DFT results

Formula; Space group; Method; Result; experiment
TiCl3; C2/c; r2SCAN+U+rVV10; ΔE_f -1.84 eV atom⁻¹; TiCl3 (phase not stated): formation enthalpy = -718 kJ/mol (298 K)
Rb2Mn3O4; C2/c; r2SCAN; "largest local moment 3.84 Bohr magnetons; magnetisation μ_0M 0.00 T; ferromagnetic stabilization energy relative to the lowest competing magnetic order -201 meV per magnetic atom"; -